[r2SCAN] Ti3B5C in No. 189: heat of formation = -0.93 eV/atom
[r2SCAN] Ba3V4Ag3 in P21/m (remark: the magnetic order is undecided): net magnetization = 0.36 μ_B/atom
[r2SCAN] Dy2PdGeO6 in No. 11: ρ = 7.63 g/cm3, energy relative to the most stable decomposition products = 120 meV per atom
[r2SCAN] Ti4Mo in No. 87 (remark: the magnetic order is undecided): highest magnetic moment on any atom = 0.34 Bohr magnetons, magnetic polarization J = 0.00 T, spin polarization ratio at the Fermi energy (absolute value) = 0.00 %, energy of the lowest non-ferromagnetic order relative to the ferromagnetic state = -2 meV per magnetic atom
[r2SCAN] Al2O3 in No. 9: K0 = 105 GPa; vs measured: Al2O3 (phase not stated): bulk modulus = 250 GPa
[r2SCAN+rVV10] Sc3InSe4 in No. 65: heat of formation = -1.49 eV/atom
[PBEsol] Sc16MgIrGa6Al8 in No. 225: volume = 18.5 Å³ per atom
[r2SCAN] LaGaSiO5 in No. 15, no spin: volume = 11.9 Å³ per atom
[r2SCAN] FeRuO4 in No. 65: elastic shear modulus = 93 GPa, E = 242 GPa
[r2SCAN] Ca3N2 in No. 116: heat of formation = -0.57 eV/atom; vs measured: Ca3N2 (hexagonal): formation enthalpy = -432 kJ/mol, or -0.895 eV/atom
[r2SCAN] Ba2MoN2 in No. 148: volume = 30.3 Å³ per atom
[r2SCAN] La2BN3 in No. 4: ρ = 6.05 g/cm3, cohesive energy of the solid = 6.22 eV/atom